crystal & symmetry & case & method & result & experiment \\
\hline
Re$_{9}$Ge & Amm2 & - & DFT (r2SCAN) & V/N 14.6 Å³ per atom & - \\
InBi$_{3}$Se$_{6}$ & P3m1 & - & r2SCAN+rVV10 & total magnetic moment per atom 0.00 μB per atom & - \\
Mo$_{3}$C$_{2}$ & Pmn2$_{1}$ & spin polarisation off & DFT (r2SCAN) & computed band-gap energy 0.00 eV & Mo3C2 (complex hexagonal, P63/mmc): band gap = 0 eV (a metal, no gap) \\
W3RhP2 & Imm2 & - & r2SCAN+rVV10 & total magnetic moment per atom 0.00 μB per atom & - \\
TaHf$_{2}$MnN$_{5}$ & Cm & - & DFT (r2SCAN) & V/N 12.8 Å³ per atom & - \\
HfMn$_{3}$SrN$_{5}$ & P4/nmm & - & DFT (r2SCAN) & maximum local magnetic moment 3.30 Bohr magnetons; J$_{s}$ 0.01 T; modulus of the electron spin polarization P(E$_{F}$) 3 %; energy change from FM to the most stable non-FM ordering -130 meV per magnetic atom & - \\
Ti$_{2}$ZnBaN$_{4}$ & P2$_{1}$3 & - & DFT (r2SCAN) & V/N 14.7 Å³ per atom & - \\
AlRu$_{4}$Fe$_{2}$Ge & R-3m & - & DFT (r2SCAN) & D$_{calc}$ 9.71 g cm⁻³; energy relative to competing phases -7 meV/atom; E$_{coh}$ 5.57 eV/atom; N(E$_{F}$) 0.73 per eV per atom & - \\
Au$_{2}$MnZr & F-43m & - & DFT (r2SCAN) & maximum local magnetic moment 4.15 Bohr magnetons; J$_{s}$ 0.00 T; modulus of the electron spin polarization P(E$_{F}$) 0.00 %; energy change from FM to the most stable non-FM ordering -25 meV per magnetic atom & - \\
SrV3NSe4 & P2/m & - & hybrid DFT (HSE06) & V/N 21.1 Å³ per atom & - \\
TaZrB$_{2}$ & P2$_{1}$/m & spin polarisation off & DFT (r2SCAN) & E$_{form}$ -0.80 eV/atom & - \\
TiYN & Cmm2 & - & DFT (r2SCAN) & maximum local magnetic moment 0.27 Bohr magnetons; J$_{s}$ 0.02 T; modulus of the electron spin polarization P(E$_{F}$) 4 % & - \\